DFT results

compound  method  result
Si grown at 700 °C and doped with B to 10^20.25 cm⁻³  HSE (25% exact exchange in Si, 33% in Ge)  acceptor level 0.0283 eV
HfO2: polar orthorhombic HfO2 with 1 F, 1 Si and 1 H added, and 1 Hf removed, in charge state +2, structure 4d2cbb  Ours   (PBEsol)  energy from the start -0.64 eV